First-principles data

isolated neutral Cr–Bi atom pair, lowest-energy state found, μ > 0 for Bi(δ+) polarity; scalar-relativistic r2SCAN; dipole moment at R = 0.3 Å: -2.92 D; dipole moment at R = 0.35 Å: -0.28 D; dipole moment at R = 0.4 Å: 0.95 D; dipole moment at R = 0.45 Å: 0.97 D; dipole moment at R = 0.5 Å: -0.42 D; dipole moment at R = 0.6 Å: 1.12 D
gaseous PEt, name: ethylphosphorus; ωB97M-V without VV10//ωB97X-D3(BJ); permanent dipole moment (PDM): 1.46 D
gaseous ZrCpCl2, name: dichloro(cyclopentadienyl)zirconium; ωB97M-V without VV10//ωB97X-D3(BJ); permanent dipole moment (PDM): 3.55 D
gaseous Nb(dmamp)2(NtBu)Cl, from the crystal with space group P21/c, 4 formula units per primitive cell, hypothetical packing copied from the Ta analogue; rev-vdW-DF2; magnitude of the molecular dipole: 3.53 D; mean Nb–Cl bond distance: 2.431 angstrom; mean Nb–N bond distance: 2.293 angstrom; mean Nb–O bond distance: 1.958 angstrom
isolated neutral H–Hg atom pair, lowest-energy state found, μ > 0 for Hg(δ+) polarity; scalar-relativistic r2SCAN; dipole moment at R = 0.07 Å: -0.18 D; dipole moment at R = 0.1 Å: -0.17 D; dipole moment at R = 0.125 Å: -0.17 D; dipole moment at R = 0.15 Å: -0.18 D; dipole moment at R = 0.2 Å: -0.21 D; dipole moment at R = 0.25 Å: -0.26 D
gaseous TaCl4; ωB97X-D3(BJ); electric dipole magnitude: 0.01 D
gaseous SiHBrCl2; ωB97X-D3(BJ); electric dipole magnitude: 0.79 D
gaseous Ti(C17H29)(C7H7) (C17H29 has SMILES CC(C)c1c[c-](C(C)C)c(C(C)C)c1C(C)C, C7H7 has SMILES C1=CC=C[CH-]C=C1), from the crystal with space group P21/c, 4 formula units per primitive cell, hypothetical packing copied from the Zr analogue; rev-vdW-DF2; magnitude of the molecular dipole: 2.57 D; mean Ti–C bond distance: 2.279 angstrom
an isolated pair of neutral He and Xe atoms, lowest electronic state found, positive if the Xe end is positive; scalar-relativistic r2SCAN; dipole moment at R = 2.4 Å: -0.36 D; dipole moment at R = 2.6 Å: -0.23 D; dipole moment at R = 2.8 Å: -0.15 D; dipole moment at R = 3 Å: -0.09 D; dipole moment at R = 3.25 Å: -0.05 D
gaseous Ca(NEt2)2; PBE0-D3(BJ); dipole moment of the molecule, μ: 3.28 D; highest occupied molecular orbital eigenvalue, ε<sub>HOMO</sub>: -4.79 eV; calculated E<sub>gap</sub> (HOMO-LUMO): 3.83 eV; zero-point energy (ZPE): 716.5 kJ mol⁻¹; absolute entropy at 298 K (standard state): 531 J/(mol K); harmonic vibrational frequency of the most intense IR band: 2898 cm-1
gaseous HfCl3(OH); PBE0-D3(BJ); dipole moment of the molecule, μ: 2.77 D; highest occupied molecular orbital eigenvalue, ε<sub>HOMO</sub>: -9.31 eV; calculated E<sub>gap</sub> (HOMO-LUMO): 7.90 eV; zero-point energy (ZPE): 41.4 kJ mol⁻¹; absolute entropy at 298 K (standard state): 388 J/(mol K); harmonic vibrational frequency of the most intense IR band: 4019 cm-1
isolated neutral Mn–Hg atom pair, lowest-energy state found, μ > 0 for Hg(δ+) polarity; scalar-relativistic r2SCAN; dipole moment at R = 1.3 Å: 0.01 D; dipole moment at R = 1.4 Å: -0.39 D; dipole moment at R = 1.5 Å: 0.10 D; dipole moment at R = 1.6 Å: -0.64 D; dipole moment at R = 1.8 Å: -0.64 D; dipole moment at R = 2 Å: -0.70 D